| Formula | Symmetry | System | Theory | Mean distance to the nearest neighbour [Å] | Mean distance from the Zr site to its 3 nearest neighbours [Å] |
|---|---|---|---|---|---|
| Zr$_{2}$AlC | No. 160 | with the lattice vectors of Ti$_{2}$AlC | DFT (r2SCAN) | 2.328 | 2.176 |